Simulation summary

When the Ru-Rh-Pt-Al compound RuRhPt$_{2}$Al$_{4}$ (#99) is calculated with HSE06, the theoretical energy band gap is 0.00 eV.